Simulation summary

compound, case, theory, remark, NQCC C_Q for ²H [MHz], quadrupole asymmetry parameter η
glassy InGaZnO4, "H atom (neighbours Zn at 1.63 Å (which has 3 O), Zn at 1.68 Å (4 O); nearest O at 2.54 and 2.59 Å) at interstitial H (charge -1; as H on metal; nearest metals Zn at 1.6 Å, Zn at 1.7 Å, In at 3.2 Å, In at 3.2 Å and Ga at 3.3 Å)", HSE06 on r2SCAN geometries, "such values missed their lab check, which had only other elements; a learned potential made the glass; usually not the lowest form at this charge", 0.073, 0.34